Compound  Space group  Case  Functional  Remark  Isotropic ¹³⁹La hyperfine coupling a [MHz]  Axial ¹³⁹La hyperfine coupling b (A∥ = a + 2b) [MHz]
hexagonal La2O3  P-3m1  vacancy of La next to a vacancy of O, charge -2, spin 1/2, on the O site with 4 La at a mean 2.39 Å, about Cs symmetry, nucleus: La with 7 O at 2.37 to 2.73 Å, 6.17 Å from the atom with the most spin  r2SCAN on HSE06 geometries  the isotropic part lacks core polarization  18.6  1.99
monoclinic HfO<sub>2</sub>  -  La<sub>Hf</sub>-H<sub>i</sub>, charge -1, spin 1/2, about C1 symmetry, nucleus: La with 7 O at 2.24 to 2.48 Å and 1 H at 2.83 Å, part of the defect, 3.51 Å from the atom with the most spin  PBEsol on HSE06 geometries  hardly checked against measurements for such a metal; this charge is never the stable one; the isotropic part lacks core polarization  -2.31  1.07